Computed values

Task: estimate the scalar-relativistic PBE0 result for an isolated neutral Mn–Ga atom pair (pair energy minus the sum of the isolated-atom energies, lowest state found) (remark: not checked against measurements).
Answer: potential energy of interaction with the atoms 0.25 Å apart 8251.9 eV, potential energy of interaction with the atoms 0.3 Å apart 5350.2 eV, potential energy of interaction with the atoms 0.35 Å apart 3671.0 eV, potential energy of interaction with the atoms 0.4 Å apart 2547.8 eV, potential energy of interaction with the atoms 0.45 Å apart 1751.8 eV and potential energy of interaction with the atoms 0.5 Å apart 1234.2 eV

Task: estimate the scalar-relativistic PBE0 result for an isolated neutral S–K atom pair (pair energy minus the sum of the isolated-atom energies, lowest state found) (remark: not checked against measurements).
Answer: potential energy of interaction with the atoms 1.6 Å apart 7.031 eV, potential energy of interaction with the atoms 1.8 Å apart 2.311 eV, potential energy of interaction with the atoms 2 Å apart -0.281 eV and potential energy of interaction with the atoms 2.2 Å apart -1.621 eV

Task: estimate the scalar-relativistic PBE0 result for an isolated neutral Ne–Ba atom pair (pair energy minus the sum of the isolated-atom energies, lowest state found) (remark: not checked against measurements).
Answer: potential energy of interaction with the atoms 3.25 Å apart 0.085 eV and potential energy of interaction with the atoms 3.5 Å apart 0.051 eV

Task: estimate the scalar-relativistic LDA result for an isolated pair of neutral Cr and Au atoms (lowest electronic state found, relative to the separate atoms) (remark: not checked against measurements).
Answer: potential energy of interaction with the atoms 0.3 Å apart 10449.0 eV, potential energy of interaction with the atoms 0.35 Å apart 6950.3 eV, potential energy of interaction with the atoms 0.4 Å apart 4727.7 eV, potential energy of interaction with the atoms 0.45 Å apart 3317.5 eV, potential energy of interaction with the atoms 0.5 Å apart 2395.5 eV and potential energy of interaction with the atoms 0.6 Å apart 1311.8 eV

Task: estimate the scalar-relativistic MP2 result for an isolated neutral In–Ba atom pair (pair energy minus the sum of the isolated-atom energies, lowest state found) (remark: not checked against measurements).
Answer: potential energy of interaction with the atoms 0.45 Å apart 4950.9 eV, potential energy of interaction with the atoms 0.5 Å apart 3651.1 eV, potential energy of interaction with the atoms 0.6 Å apart 2037.2 eV, potential energy of interaction with the atoms 0.7 Å apart 1203.8 eV, potential energy of interaction with the atoms 0.8 Å apart 763.2 eV and potential energy of interaction with the atoms 0.9 Å apart 483.7 eV

Task: estimate the scalar-relativistic PBE0 result for an isolated pair of neutral Na and Nb atoms (lowest electronic state found, relative to the separate atoms) (remark: not checked against measurements).
Answer: potential energy of interaction with the atoms 1.8 Å apart 3.882 eV, potential energy of interaction with the atoms 2 Å apart 1.972 eV, potential energy of interaction with the atoms 2.2 Å apart 0.699 eV, potential energy of interaction with the atoms 2.4 Å apart -0.046 eV and potential energy of interaction with the atoms 2.6 Å apart -0.453 eV

Task: estimate the scalar-relativistic ωB97M-V result for an isolated neutral B–Rb atom pair (pair energy minus the sum of the isolated-atom energies, lowest state found) (remark: not checked against measurements).
Answer: potential energy of interaction with the atoms 0.125 Å apart 8776.8 eV, potential energy of interaction with the atoms 0.15 Å apart 6333.7 eV, potential energy of interaction with the atoms 0.2 Å apart 3651.1 eV, potential energy of interaction with the atoms 0.25 Å apart 2346.0 eV, potential energy of interaction with the atoms 0.3 Å apart 1618.4 eV and potential energy of interaction with the atoms 0.35 Å apart 1138.7 eV

Task: estimate the scalar-relativistic MP2 result for an isolated neutral Cr–Os atom pair (pair energy minus the sum of the isolated-atom energies, lowest state found) (remark: not checked against measurements; lacks spin-orbit coupling, which matters here).
Answer: potential energy of interaction with the atoms 1 Å apart 124.5 eV, potential energy of interaction with the atoms 1.1 Å apart 70.38 eV, potential energy of interaction with the atoms 1.8 Å apart -2.526 eV and potential energy of interaction with the atoms 2 Å apart -0.616 eV

Task: estimate the scalar-relativistic LDA result for an isolated neutral Ag–Ba atom pair (pair energy minus the sum of the isolated-atom energies, lowest state found) (remark: not checked against measurements).
Answer: potential energy of interaction with the atoms 1.4 Å apart 46.46 eV, potential energy of interaction with the atoms 1.5 Å apart 30.25 eV, potential energy of interaction with the atoms 1.6 Å apart 19.60 eV, potential energy of interaction with the atoms 1.8 Å apart 7.846 eV, potential energy of interaction with the atoms 2 Å apart 2.457 eV and potential energy of interaction with the atoms 2.2 Å apart -0.063 eV

Q: What does scalar-relativistic PBE0 give for an isolated neutral Fe–In atom pair (pair energy minus the sum of the isolated-atom energies, lowest state found) (remark: not checked against measurements)?
A: The potential energy of interaction with the atoms 2.2 Å apart is -0.507 eV and the potential energy of interaction with the atoms 2.4 Å apart is -1.103 eV.

Task: estimate the scalar-relativistic LDA result for an isolated neutral W–Hg atom pair (pair energy minus the sum of the isolated-atom energies, lowest state found) (remark: not checked against measurements; lacks spin-orbit coupling, which matters here).
Answer: potential energy of interaction with the atoms 2 Å apart 3.745 eV, potential energy of interaction with the atoms 2.2 Å apart 0.832 eV, potential energy of interaction with the atoms 2.4 Å apart -0.382 eV, potential energy of interaction with the atoms 2.6 Å apart -0.782 eV and potential energy of interaction with the atoms 2.8 Å apart -0.822 eV

Q: What does scalar-relativistic r2SCAN give for an isolated neutral Sc–Pt atom pair (pair energy minus the sum of the isolated-atom energies, lowest state found) (remark: not checked against measurements)?
A: The potential energy of interaction with the atoms 0.3 Å apart is 9250.0 eV, the potential energy of interaction with the atoms 0.35 Å apart is 6199.3 eV, the potential energy of interaction with the atoms 0.4 Å apart is 4256.2 eV, the potential energy of interaction with the atoms 0.45 Å apart is 2993.4 eV, the potential energy of interaction with the atoms 0.5 Å apart is 2161.7 eV and the potential energy of interaction with the atoms 0.6 Å apart is 1200.6 eV.